DFT results

formula	symmetry	system	functional	result
NiAs-type BaO	-	As_O defect, on 1 of 24 sublattice sites	HSE06	a 3.832 angstrom; unit cell dimension c 6.656 angstrom; average of the 6 shortest interatomic distances from the doping site 3.075 angstrom; ΔV/V (per-atom volumes) 3.635 %
MnPd9Ag2	P4/mmm	Co substituting for Pd (site 1 of 4), 1 in 18	r2SCAN	a 3.925 angstrom; unit cell dimension c 11.78 angstrom; average of the 12 shortest interatomic distances from the doping site 2.710 angstrom; ΔV/V (per-atom volumes) -0.760 %